formula  functional  remark  result
gas-phase reaction HfCl3(OH) → HfCl3 + OH  PBE0-D3(BJ)  not checked against measurements  BDE at 298 K 539.9 kJ mol⁻¹; entropy change of the reaction at 298 K and 1 bar 143 J/(mol K)
the gas-phase reaction Bi(iBu)Cl2 → BiCl2 + iBu  CCSD(T)//PBE0-D3(BJ)  not checked against measurements  BDE at 298 K 211.7 kJ mol⁻¹